We ran PET-OMat-S (machine-learned potential) on InAl2Sb2As (Imm2) and found that its E_f is -0.21 eV/atom.
We ran PBE+D3(BJ) on MoTaSe4 (P-6m2) and found that its E_f is -0.73 eV/atom.
We ran r²SCAN on SiSn (P3m1) (remark: doubtful: it includes the strain energy of another functional's geometry) and found that its E_f is 0.18 eV/atom.
We ran r²SCAN on K2TaSbO6 (Fm-3m) and found that its E_f is -2.34 eV/atom.
When ScVO2Se2 (P-6m2) is calculated with PBE+D3(BJ), the E_f is -1.25 eV/atom.
We ran rSCAN on WMoSeTe3 (P3m1) (remark: doubtful: it includes the strain energy of another functional's geometry) and found that its E_f is -0.28 eV/atom.
When NaCu3O2 (R-3m) is calculated with MACE-MPA-0 (machine-learned potential), the E_f is -0.73 eV/atom.
When HfNb3WC5 (R3m) is calculated with r²SCAN (remark: doubtful: it includes the strain energy of another functional's geometry), the E_f is -0.62 eV/atom.
We ran PBEsol on LiCu3O2 (R-3m) and found that its E_f is -0.76 eV/atom.
We ran PBEsol on CoNiGe (P3m1) and found that its E_f is -0.26 eV/atom.
When MgSiCSe (R3m) is calculated with LDA, the E_f is 0.19 eV/atom.
We ran r²SCAN on Mg14CdSb (P-6m2) and found that its E_f is -0.05 eV/atom.
We ran RPBE on La2BiFeO6 (P-6m2) and found that its E_f is -2.23 eV/atom.
We ran PET-OMat-S (machine-learned potential) on LaAu (Cmcm) and found that its E_f is -0.85 eV/atom.
When PbSi4C4Sn (R3m) is calculated with rev-vdW-DF2, the E_f is -0.07 eV/atom.
We ran WC on InGaAsP (Cm) (remark: doubtful: it includes the strain energy of another functional's geometry) and found that its E_f is -0.25 eV/atom.